Formula	Space group	System	Theory	Remark	Result
TiN (titanium nitride)	Fm$\bar{3}$m	Cl at an interstitial site, a further low-energy defect structure, host N dislodged to an off-lattice position by Cl taking its site, 6 Ti and 10 N around the Cl atom, which lies 0.13 Å from the closest ideal N site	RPBE on rescaled r2SCAN geometries	not checked against measurements; the small cell strains the interstitial, raising its energy	relative energy (above r2SCAN's most stable site, which has Cl next to 6 Ti and 6 N, host N displaced off the lattice sites; without zero-point energy) 0.11 eV
TiSi2	Fddd	interstitial F, another low site, F next to 2 Si and 1 Ti, host Si displaced off the lattice sites, 1.14 Å from the nearest ideal Si site	RPBE on rescaled r2SCAN geometries	not checked against measurements	relative energy (above r2SCAN's most stable site, which has F next to 1 Si and 2 Ti, host Si displaced off the lattice sites; without zero-point energy) -0.03 eV
IrSi (iridium monosilicide)	Pnma	O at an interstitial site, additional low-energy O_i geometry, neighbours Si ×2 and Ir ×1, nearest pristine-lattice Si site at 1.39 Å	r²SCAN	not checked against measurements	relative energy (above r2SCAN's most stable site, which has O next to 1 Si and 3 Ir; without zero-point energy) 0.02 eV
Rh (rhodium)	Fm$\bar{3}$m	I at an interstitial site, another low site, I takes a site of Rh and pushes that atom out, I next to 9 Rh, host Rh displaced off the lattice sites, 0.56 Å from the nearest ideal Rh site	r2SCAN+rVV10 on rescaled r2SCAN geometries	not checked against measurements; the small cell strains the interstitial, raising its energy	relative energy (above r2SCAN's most stable site, which has I next to 6 Rh; without zero-point energy) 0.04 eV